DFT results

Formula & Symmetry & Case & Functional & Remark & Result \\
\hline
gaseous Al(O2CH)2 & - & name: bis(formato)aluminium & ωB97M-V//ωB97X-D3(BJ) & - & Al 3s weight in the excess-electron MO of the rearranged anion 58 %; Al 3p weight in the excess-electron MO of the rearranged anion 23 %; O 2p weight in the excess-electron MO of the rearranged anion 11 %; fraction of the rearranged anion's excess-electron orbital lying outside the occupied free-atom shells 4 %; rms radius of the added electron's orbital after rearrangement of the anion 1.9 Å \\
gas-phase ion-pair formation e⁻ + IrCp(OH2) → Ir(OH2)⁺ + Cp⁻ + e⁻ & - & - & ωB97M-V//ωB97X-D3(BJ) & not checked against measurements; includes a large, rough spin-orbit shift; a ground state's spin is unsure & thermochemical onset at 0 K 8.74 eV \\
free pair of neutral cobalt and zirconium atoms & - & lowest electronic state found, head-on collision, vs. center-of-mass energy & scalar-relativistic MP2 & not checked against measurements; less sure, as one determinant describes the pair poorly & r$_{min}$ at 100 eV 0.989 Å \\
sinoite (Si$_{2}$N$_{2}$O) & - & zinc substitutional on silicon, total spin moment of 1 μB in the -1 charge state and 0 μB in the -2 charge state & HSE06 hybrid DFT & - & mass-weighted displacement ΔQ between charge states -1 and -2 1.49 amu^½ Å; maximum atomic displacement between charge states -1 and -2 0.14 Å \\
NiPdAs & P-62m, hexagonal & r2SCAN-relaxed structure & r2SCAN + SOC + Boltzmann transport with a constant relaxation time & the same calculation in r2SCAN missed its lab check on Hall coefficients for a constant mean free path & ordinary low-field Hall coefficient R$_{H}$ for B ∥ a at 295 K (negative for electrons) 1.95 ×10⁻¹⁰ m³/C; ordinary weak-field Hall coefficient at 295 K with the field along the c axis (negative for electron-like carriers) -1.73 ×10⁻¹⁰ m³/C; low-field ordinary Hall constant at 295 K, averaged over field directions (positive if hole-like) 0.722 ×10⁻¹⁰ m³/C \\
gas-phase reaction Al(CH3CH(CH2)CH3)I2 → AlHI2 + CH3C(CH2)CH3 & - & - & PBE0-D3(BJ) & the same calculation in ωB97M-V missed its lab check on main-group barriers; the saddle lies below the separated products & activation enthalpy at 298 K (one step) 102.9 kJ mol⁻¹; single-step activation entropy at 298 K and 1 bar -23 J/(mol K) \\
gas-phase dissociation Ru(CO)4(SMe2)⁺ → Ru(CO)3(SMe2) + CO⁺ & - & - & ωB97M-V//ωB97X-D3(BJ) & not checked against measurements & dissociation energy D_0 8.74 eV \\
Ba2Cu3P4 & Ibam & r2SCAN structure, axes c < a < b & HSE06 + Boltzmann transport with a constant mean free path & the same calculation in r2SCAN missed its lab check & apparent charge-carrier density from the modulus of the mean Hall constant at 295 K 0.632 ×10²² cm⁻³; Hall-effect mobility at 295 K per nm of carrier mean free path 3.30 cm²/(V s) \\
gaseous TeHBr & - & name: bromohydridotellurium & ωB97X-D3(BJ) & - & harmonic frequency 1 of 3 (lowest to highest) 282 1/cm; harmonic frequency 2 of 3 (lowest to highest) 664 1/cm; harmonic frequency 3 of 3 (lowest to highest) 2200 1/cm \\
α-PbO2-type TiO2 with 6 Ge for Ti in 8 formula units & - & one quasi-random cell, stress-free, space group Pc & r2SCAN+rVV10 & not checked against measurements; the α-PbO2-type cell's phonons weren't tested & smallest unit-cell parameter 4.386 Å; intermediate unit-cell length 4.798 Å; max(a, b, c) 5.348 Å; cell volume per formula unit 28.13 Å^3; maximum atomic displacement from ideal positions 0.11 Å \\
Co & P6$_{3}$/mmc, hexagonal & (0001) cleavage through a layer of substitutional V on Co sites, 4.78 V atoms/nm² (1 per 4 primitive surface cells), charge-neutral supercell, cleaved between atomic layers 1.98 Å apart & r2SCAN+rVV10 on rescaled PBEsol geometries & the same calculation in PBEsol missed its lab check & segregation energy per V atom from the bulk to the relaxed fracture surface (negative for an embrittler) 0.02 eV; relative shift of the relaxed separation work from the pure-crystal value 0.2 % \\
Ba$_{3}$Hf$_{2}$O$_{7}$ & I4/mmm, tetragonal & - & HSE06 on r2SCAN+rVV10 geometries & - & calculated E$_{gap}$ 5.2 eV \\
In substituting for one Si atom at a depth of 0.4 Å in Si-terminated TaSi$_{2}$(10-12) & - & - & rev-vdW-DF2 & - & height of In relative to the top atomic plane of the clean surface 0.20 Å; off-site displacement of In 0.57 Å; shortest In–Si distance 2.89 Å; shortest In–Ta distance 2.98 Å; AIM atomic charge q_In 0.06 e; maximum relaxation distance of any host atom 0.08 Å \\
amorphous HfO$_{2}$ on an amorphous InGaZnO$_{4}$ substrate & - & O atom (bonded to 1 H at 0.97 Å and 2 Hf at 2.23 to 2.25 Å; bonded to the added H; at the interface) at interstitial H (charge +1; 0.4 Å into the amorphous HfO2 from the interface) in a stack & HSE06 ΔSCF & atoms' shifts narrowly missed their lab check; one small model of the interface; includes a wider rearrangement of the stack & O 1s BE shift vs. the same atom without the defect 1.57 eV \\
amorphous Ga$_{2}$O$_{3}$ & - & Ga atom (bonded to 4 O; to 5 O without the defect; 2.25 Å from the defect) at an O vacancy (charge +2; the missing O was bonded to 3 Ga; nearest metals Ga at 2.2 Å, Ga at 2.4 Å, Ga at 2.7 Å, Ga at 3.4 Å and Ga at 3.5 Å) & r2SCAN meta-GGA & not checked against measurements; a learned potential made the glass; without the cell's charged background, about 0.2 eV higher per unit of positive charge; with the core hole its sign may differ & initial-state Ga 1s core-level shift (CLS) from the mean Ga binding energy in the defect-free film 0.10 eV; Ga 1s binding energy shift without final-state effects, relative to the same atom in the absence of the defect 0.21 eV \\
gaseous Ge(NMe2) & - & name: (dimethylamido)germanium & binary-encounter-Bethe (BEB) theory on Hartree-Fock orbitals with an ωB97M-V threshold & not checked against measurements & total electron ionization (EI) cross-section maximum 11.8 Å²; position of the maximum in the electron ionisation cross-section 65 eV \\
CH2CO adsorbed on Si-terminated MnP-type RhSi(011) (axes b < a < c) & - & - & optB88-vdW//rev-vdW-DF2 & the same calculation in rev-vdW-DF2 missed its lab check & binding energy to the surface (negative if bound) -1.63 eV; formation energy referenced to gas-phase CH$_{4}$, H$_{2}$O and H$_{2}$ 2.15 eV \\
reaction Ta(N(CH3)2)5* → Ta(CH3NCH2)(N(CH3)2)4* + H* on Al-terminated Al3Ta(110) & - & - & harmonic transition-state theory on RPBE//rev-vdW-DF2 & the barrier may be too low, as DFT didn't follow the whole path; the reactant is unbound in this method, so this means little & log10 of the forward rate constant in s⁻¹ at 200 °C 1.6; log10 of the forward rate constant in s⁻¹ at 300 °C 3.6; log10 of the forward rate constant in s⁻¹ at 400 °C 5.0 \\
LaAu$_{2}$Si$_{2}$ & I4/mmm, tetragonal & r2SCAN-relaxed structure & HSE06 + Boltzmann transport with a constant relaxation time & the same calculation in r2SCAN missed its lab check on Hall coefficients for a constant mean free path & ordinary low-field Hall coefficient R$_{H}$ for B ∥ a at 295 K (negative for electrons) 2.91 ×10⁻¹⁰ m³/C; ordinary weak-field Hall coefficient at 295 K with the field along the c axis (negative for electron-like carriers) 0.795 ×10⁻¹⁰ m³/C; low-field ordinary Hall constant at 295 K, averaged over field directions (positive if hole-like) 2.21 ×10⁻¹⁰ m³/C \\
amorphous In-Ga-Zn oxide (In:Ga:Zn = 4:2:3) & - & O atom (bonded to 2 In and 1 Ga; 3.72 Å from the defect) at interstitial H (charge +1; as a hydroxyl; nearest metals Zn at 2.3 Å, In at 2.4 Å, Ga at 2.5 Å, Zn at 2.7 Å and In at 3.0 Å) & r2SCAN meta-GGA & such values missed their lab check; a learned potential made the glass; includes a lasting rearrangement of the glass & electric quadrupole coupling constant C_Q of the O-17 nucleus 4.06 MHz; η (EFG) 0.61 \\
gaseous singlet Co(Si(OSiH3)3)(CH3)Cp(CO) & - & - & ωB97X-D3(BJ) & a species has a lower, rearranged form; a species is a high-lying singlet, not what would really form & dipole moment 2.98 D \\
gas-phase dissociation AsH2(NMe2) → AsH2 + NMe2 & - & - & r2SCAN-D4//ωB97X-D3(BJ) & not checked against measurements & bond dissociation energy at 0 K 2.02 eV \\
gaseous SrCl⁻ & - & singlet, anion of: strontium monochloride & ωB97X-D3(BJ) & - & energy of zero-point vibrations 0.016 eV; harmonic vibrational frequency 261 1/cm \\
a free-standing (001) film of 6 cation layers cut from polar orthorhombic (Pca21) HfO2 & - & polar axis c, 1×2 cell, with 2 × (OH⁻ added on the positive face and H⁺ added on the negative face), doped with 2 La for Hf and 1 O vacancy per 52 Å² cell, dopants in the outermost cation layer at the polarization's negative face & PBEsol on r2SCAN+rVV10 geometries & not checked against measurements; includes a lasting rearrangement of the host; sensitive to the arrangement of H & vacuum-level offset of the doped film minus that of the undoped film (positively polarized surface relative to negatively polarized surface) 0.41 eV \\